Computed values

WTiRu₂O₈ (P2/m); GGA-PBE; DOS within ~0.4 eV of EF: 0.559 states/eV per atom
Sc₅NiN₆ (P3̄m1); GGA-PBEsol; atomic volume: 11 Å³/atom